We ran HISS on Co₅Al₃ (P3m1, #156) and found that its net spin moment is 1.18 Bohr magnetons per atom. We ran HSE06 on Co₅Ge (P-3m1, #164) (at 10 GPa) and found that its net spin moment is 1.57 Bohr magnetons per atom. We ran PBEsol on CoAl₂SO₈ (Cmmm, #65) (+1.6% biaxial strain in (001), no Poisson relaxation) and found that its net spin moment is 0.08 Bohr magnetons per atom. We ran mBJ on Rb₂MnF₄ (Fmmm, #69) and found that its net spin moment is 0.00 Bohr magnetons per atom. We ran r2SCAN+D3(BJ)+SOC on Hf₂VS₂Se₄ (P-3m1, #164) and found that its net spin moment is 0.12 Bohr magnetons per atom. We ran r2SCAN on Co5Ni (Cmmm) and found that its net spin moment is 1.63 Bohr magnetons per atom. When Ba2RuCdO6 (Fm-3m) (on the lattice of Ba2RuZnO6) is calculated with PBEsol, the net spin moment is 0.20 Bohr magnetons per atom. We ran vdW-DF2 on VNi5As (P4/mmm) and found that its net spin moment is 0.13 Bohr magnetons per atom. When TiTcNiAl (F-43m, #216) (with the lattice vectors of TiTcPtAl) is calculated with WC, the net spin moment is 0.00 Bohr magnetons per atom. We ran AM05 on Fe₃Pt (Pm-3n, #223) (moments aligned in the same direction) and found that its net spin moment is 2.11 Bohr magnetons per atom. When Fe3Pt (Cu3Au type, Pm-3m) is measured, the saturation moment per atom is 2.24 μB (0 K, ordered state). When Sc₅Mn₄Cu (P4/mmm, #123) is calculated with r2SCAN, the net spin moment is 1.09 Bohr magnetons per atom. When PdFe₅B₂ (Immm, #71) is calculated with PBEsol, the net spin moment is 1.21 Bohr magnetons per atom. When MnCo₅Al₆ (Cmmm, #65) is calculated with optPBE-vdW, the net spin moment is 0.08 Bohr magnetons per atom. When CsRb2CoO4 (I-4m2) is calculated with SCAN+rVV10, the net spin moment is 0.50 Bohr magnetons per atom. When Ba2MnMoO6 (Fm-3m) (at 10 GPa) is calculated with SCAN, the net spin moment is 0.47 Bohr magnetons per atom. When LiLa2FeO6 (R-3) (+1.5% uniaxial strain along [0001]) is calculated with HLE17 (remark: not the ground state), the net spin moment is 0.30 Bohr magnetons per atom. We ran BEEF-vdW on Pt₅Ni₄Cu (P4/mmm, #123) and found that its net spin moment is 0.40 Bohr magnetons per atom. We ran MS-B86bl on hexagonal USi₂ (+1% biaxial strain parallel to (10-10)) and found that its net spin moment is 0.60 Bohr magnetons per atom. When Co₂Fe₅Ni₅ (C2/m, #12) is calculated with HSE06, the net spin moment is 1.89 Bohr magnetons per atom. We ran r2SCAN on Ba₂CoOsO₆ (Fm-3m, #225) and found that its net spin moment is 0.52 Bohr magnetons per atom. We ran PBEsol on Mn₂Ti₃GaS₈ (R-3m, #166) (remark: not the ground state) and found that its net spin moment is 0.60 Bohr magnetons per atom. We ran LDA on Cr₂CoGe (F-43m, #216) (remark: doubtful) and found that its net spin moment is 0.26 Bohr magnetons per atom. We ran r2SCAN-L on LaMn₂Si₂N (Cmmm, #65) and found that its net spin moment is 0.00 Bohr magnetons per atom. We ran MGGAC on Mn₂Co₃Pt₄Ni₃ (P2/m, #10) and found that its net spin moment is 1.42 Bohr magnetons per atom.